formula  case  functional  remark  length of the shortest cobalt–cobalt bond [Å]  largest bond length d(Co–Co) [Å]  closest Co–F contact distance to the adsorbate [Å]  maximum Co–F bond distance to the adsorbate [Å]
bare Co(0001)  surface Co atom (bonded to 9 Co, and to 2 F of the adsorbate; 0.1 Å above the adsorbate-free surface's top heavy atom) beside reacted ClF3 (split into Cl (on Co) and 3 × F (on Co)), coverage 1.19 per nm²  r2SCAN+rVV10  other products may be lower  2.40  2.57  2.05  2.06